rhombohedral LaAlO₃ (R3̄c, #167), boron-on-lanthanum substitution (B_La) | r2SCAN | Bader charge of the B atom in charge state 0: 2.39 e | Bader charge of the B atom in charge state -2: 0.86 e